Simulation summary

Crystal  Symmetry  Case  Theory  Result
Ba3Zn3Ga  P-1  strontium replacing barium (Sr_Ba) (7-fold site), substitution level 1/12  DFT (r2SCAN)  density of states within about 0.4 eV of the Fermi level 0.777 states/eV per atom
V3Rh5  Amm2  neutral vacancy on the vanadium sublattice (v_V) (site 2 of 3), 32-atom simulation cell, Rh-rich chemical potentials  MACE-MPA-0 (machine-learned potential)  defect formation energy 0.84 eV
Ti2Ru3Ir3Al4  Imm2  neutral Ru vacancy (site 2 of 3), 24-atom cell  BEEF-vdW  density of states within about 0.4 eV of the Fermi level 0.275 states/eV per atom
CsVCl6  C2/m  -  hybrid DFT (HSE06)  energy of formation -1.34 eV/atom